DFT results

Within r2SCAN with a full core hole, an O atom (neighbours Zn at 1.97 Å (which has 4 O), Zn at 2.02 Å (5 O), In at 2.13 Å (6 O), In at 2.17 Å (6 O)) in amorphous InZnO_x (In/Zn = 2/1) (defect-free, melt-quenched sample 5, broadened by 1 eV, energy scale aligned to the experimental peak of ZnO) (remark: such values missed their lab check; a learned potential made the glass) is found to have an onset of the O K-edge absorption (where the cross-section reaches 0.25 Mb) of 532.14 eV, a centroid of the O K-edge absorption (over 528 to 548 eV) of 538.54 eV, a peak energy of the O K-edge absorption (1st of 3 peaks) of 534.9 eV, a peak energy of the O K-edge absorption (2nd of 3 peaks) of 536.7 eV and a peak energy of the O K-edge absorption (3rd of 3 peaks) of 542.0 eV.

An O atom (neighbours Ga at 1.81 Å (which has 4 O), Ga at 1.89 Å (5 O), Ga at 1.94 Å (5 O)) in Ga2O3 (amorphous) (defect-free, melt-quenched sample 5, broadened by 1 eV, energy scale aligned to the experimental peak of ZnO) was studied in r2SCAN with a full core hole (remark: such values missed their lab check; a learned potential made the glass), where its onset of the O K-edge absorption (where the cross-section reaches 0.25 Mb) equals 532.23 eV, its centroid of the O K-edge absorption (over 528 to 548 eV) equals 539.25 eV, its peak energy of the O K-edge absorption (1st of 4 peaks) equals 534.2 eV, its peak energy of the O K-edge absorption (2nd of 4 peaks) equals 537.4 eV, its peak energy of the O K-edge absorption (3rd of 4 peaks) equals 540.7 eV and its peak energy of the O K-edge absorption (4th of 4 peaks) equals 547.1 eV.

An O atom (neighbours Ga at 1.89 Å (which has 4 O), Ga at 1.91 Å (4 O), Zn at 1.95 Å (4 O); 2.12 Å from the defect) at an O vacancy (charge +2; the missing O was bonded to 2 In and 1 Ga; nearest metals Ga at 2.0 Å, In at 2.4 Å, Zn at 2.8 Å, Ga at 2.8 Å and In at 2.8 Å) in amorphous InGaZnO4 of low density (4.75 g/cm³) (1 eV broadening, energy scale calibrated to ZnO's measured peak) was studied in r2SCAN with a full core hole (remark: such values missed their lab check; a learned potential made the glass; includes a lasting rearrangement of the glass), where its onset of the O K-edge absorption (where the cross-section reaches 0.25 Mb) equals 532.07 eV, its centroid of the O K-edge absorption (over 528 to 548 eV) equals 538.45 eV, its peak energy of the O K-edge absorption (1st of 3 peaks) equals 533.6 eV, its peak energy of the O K-edge absorption (2nd of 3 peaks) equals 536.9 eV and its peak energy of the O K-edge absorption (3rd of 3 peaks) equals 541.3 eV.

An O atom (neighbours Ga at 1.86 Å (which has 4 O), Ga at 1.87 Å (4 O), In at 2.17 Å (6 O)) in amorphous InGaO_x (In/Ga = 1/5) (defect-free, melt-quenched sample 8, broadened by 1 eV, energy scale aligned to the experimental peak of ZnO) was studied in r2SCAN with a full core hole (remark: such values missed their lab check; a learned potential made the glass), where its onset of the O K-edge absorption (where the cross-section reaches 0.25 Mb) equals 532.47 eV, its centroid of the O K-edge absorption (over 528 to 548 eV) equals 538.64 eV, its peak energy of the O K-edge absorption (1st of 3 peaks) equals 534.2 eV, its peak energy of the O K-edge absorption (2nd of 3 peaks) equals 538.0 eV and its peak energy of the O K-edge absorption (3rd of 3 peaks) equals 544.7 eV.

Within r2SCAN with a full core hole, an O atom (neighbours Ga at 1.87 Å (which has 4 O), Ga at 1.87 Å (4 O), Ga at 2.07 Å (3 O); 3.14 Å from the defect) at an O vacancy (charge 0; the missing O was bonded to 3 Ga; nearest metals Ga at 1.4 Å, Ga at 1.5 Å, Ga at 2.8 Å, Ga at 3.4 Å and Ga at 3.6 Å) in amorphous GaZnO_x (Ga/Zn = 2/1) (smeared by 1 eV, energy axis anchored to the peak position measured for ZnO) (remark: such values missed their lab check; a learned potential made the glass; includes a lasting rearrangement of the glass) is found to have an onset of the O K-edge absorption (where the cross-section reaches 0.25 Mb) of 532.43 eV, a centroid of the O K-edge absorption (over 528 to 548 eV) of 538.37 eV and a peak energy of the O K-edge absorption (the only peak) of 534.1 eV.

An O atom (neighbours Zn at 1.82 Å (which has 3 O), Zn at 2.00 Å (4 O), Zn at 2.06 Å (4 O), Zn at 2.16 Å (4 O); 2.46 Å from the defect) at an O vacancy (charge +2; the missing O was bonded to 4 Zn; nearest metals Zn at 2.1 Å, Zn at 2.3 Å, Zn at 2.3 Å, Zn at 2.4 Å and Zn at 2.9 Å) in amorphous GaZnO_x (Ga/Zn = 1/5) (smeared by 1 eV, energy axis anchored to the peak position measured for ZnO) was studied in r2SCAN with a full core hole (remark: such values missed their lab check; a learned potential made the glass), where its onset of the O K-edge absorption (where the cross-section reaches 0.25 Mb) equals 531.57 eV, its centroid of the O K-edge absorption (over 528 to 548 eV) equals 538.66 eV, its peak energy of the O K-edge absorption (1st of 5 peaks) equals 533.3 eV, its peak energy of the O K-edge absorption (2nd of 5 peaks) equals 535.2 eV, its peak energy of the O K-edge absorption (3rd of 5 peaks) equals 537.3 eV and its peak energy of the O K-edge absorption (4th of 5 peaks) equals 542.0 eV.